Simulation summary

[GGA-PBEsol] K4 O25 Tl16 U5 (#8): magnetic moment = 0.00 μB per atom